DFT results

| compound | symmetry | system | functional | remark | result |
|---|---|---|---|---|---|
| tetragonal Rh5Co | P4/mmm, no. 123 | - | GGA-PBEsol | - | D(E) averaged from about 0.4 eV below to about 0.4 eV above EF 1.392 states/eV per atom; largest on-site spin moment 1.597 Bohr magnetons |
| rhombohedral SrCa3Hf4Sb8 | R-3m, no. 166 | at 6 GPa | SG4 | - | D(E) averaged from about 0.4 eV below to about 0.4 eV above EF 0.251 states/eV per atom |
| trigonal TiMo3S2Se4Te2 | P3m1, no. 156 | - | rev-vdW-DF2 | - | D(E) averaged from about 0.4 eV below to about 0.4 eV above EF 0.327 states/eV per atom; near-EF spin polarization 2.90 %; largest on-site spin moment 0.176 Bohr magnetons |
| monoclinic MnPt2Pd8 | C2/m, no. 12 | spins alternating (010) planes | GGA-PBEsol | - | D(E) averaged from about 0.4 eV below to about 0.4 eV above EF 1.351 states/eV per atom; largest on-site spin moment 3.874 Bohr magnetons; E − EFM (FM-initialized reference) -11.32 meV per Mn atom |
| orthorhombic Fe2TlTe3 | Cmcm, no. 63 | spins up-down-up-down | r²SCAN | - | D(E) averaged from about 0.4 eV below to about 0.4 eV above EF 0.334 states/eV per atom; largest on-site spin moment 2.635 Bohr magnetons |
| monoclinic WMo3P6Sb2 | Cm, no. 8 | - | GGA-PBEsol | - | D(E) averaged from about 0.4 eV below to about 0.4 eV above EF 0.222 states/eV per atom |
| monoclinic Ca4Au2O | P2_1/m, no. 11 | - | MS-B86bl | - | D(E) averaged from about 0.4 eV below to about 0.4 eV above EF 0.433 states/eV per atom |
| tetragonal LiBa2PtO6 | P4/mmm, no. 123 | P4/mmm order with 67% unlike pairs | GGA-PBEsol | - | D(E) averaged from about 0.4 eV below to about 0.4 eV above EF 0.932 states/eV per atom; energy difference ΔE with respect to the Fm-3m ordered configuration 151.0 meV per atom |
| orthorhombic IrAlO4 | Pmmn, no. 59 | - | vdW-DF | - | D(E) averaged from about 0.4 eV below to about 0.4 eV above EF 0.341 states/eV per atom |
| trigonal Co6PtGe4 | P3m1, no. 156 | - | optB86b-vdW | - | D(E) averaged from about 0.4 eV below to about 0.4 eV above EF 1.103 states/eV per atom; near-EF spin polarization -35.93 %; largest on-site spin moment 1.364 Bohr magnetons |
| monoclinic Sc3CoRh2Pt6 | C2/m, no. 12 | -2.4% biaxial strain in the (001) plane | BEEF-vdW | - | D(E) averaged from about 0.4 eV below to about 0.4 eV above EF 0.822 states/eV per atom; near-EF spin polarization -16.39 %; largest on-site spin moment 1.574 Bohr magnetons |
| Co6GaAl5 | Cmmm | +1% biaxial strain in the (001) plane | HISS | - | D(E) averaged from about 0.4 eV below to about 0.4 eV above EF 0.245 states/eV per atom |
| rhombohedral NaCa3Ta4N8 | R-3m, no. 166 | - | WC | - | D(E) averaged from about 0.4 eV below to about 0.4 eV above EF 0.300 states/eV per atom |
| Mn2Rh5Cu | I4/mmm | - | GGA-PBEsol | not the ground state | D(E) averaged from about 0.4 eV below to about 0.4 eV above EF 1.245 states/eV per atom; largest on-site spin moment 2.966 Bohr magnetons |
| Hf8NiAu3 | P4/mmm | on the lattice of Hf8NiCu3 | DFT-LDA | - | D(E) averaged from about 0.4 eV below to about 0.4 eV above EF 0.510 states/eV per atom |
| monoclinic Mn5B2 | C2/c, no. 15 | +3% uniaxial strain along [010], other dimensions held | GGA-PBEsol | - | D(E) averaged from about 0.4 eV below to about 0.4 eV above EF 1.079 states/eV per atom; near-EF spin polarization 9.48 %; largest on-site spin moment 1.294 Bohr magnetons; ΔE vs. the undeformed cell 9.514 meV per atom; applied uniaxial stress (σ > 0 for tension) 10.76 GPa |
| orthorhombic Ce2YMn4Sn4 | Immm, no. 71 | - | GGA-PBEsol | - | D(E) averaged from about 0.4 eV below to about 0.4 eV above EF 1.846 states/eV per atom; near-EF spin polarization -48.04 %; largest on-site spin moment 2.853 Bohr magnetons |
| Cs4Hg4Tl4BiSb3 | R3m | - | SOGGA | doubtful: the cell's symmetry or starting geometry may have kept it from a lower structure | D(E) averaged from about 0.4 eV below to about 0.4 eV above EF 0.518 states/eV per atom |
| tetragonal Zr3Pd4P4 | I-42m, no. 121 | - | GGA-PBEsol | - | D(E) averaged from about 0.4 eV below to about 0.4 eV above EF 0.323 states/eV per atom |
| Ca2FeRu3Si2P2 | Cm | - | GGA-PBEsol | - | D(E) averaged from about 0.4 eV below to about 0.4 eV above EF 0.528 states/eV per atom; energy difference ΔE with respect to the C2 ordered configuration -2.001 meV per atom |
| monoclinic VMo2Mn6Si3 | C2/m, no. 12 | - | rMS-RPBEl | - | D(E) averaged from about 0.4 eV below to about 0.4 eV above EF 0.713 states/eV per atom |
| cubic Ag12In3Au | Im-3m, no. 229 | - | vdW-DF-C09 | - | D(E) averaged from about 0.4 eV below to about 0.4 eV above EF 0.273 states/eV per atom |
| orthorhombic SrPbSi | Pnma, no. 62 | - | DFT-LDA | - | D(E) averaged from about 0.4 eV below to about 0.4 eV above EF 0.543 states/eV per atom |
| Fe2Co5Ni5 | C2/m | +1% biaxial strain in the (010) plane | HSE | - | D(E) averaged from about 0.4 eV below to about 0.4 eV above EF 0.283 states/eV per atom; near-EF spin polarization -27.18 %; largest on-site spin moment 3.343 Bohr magnetons |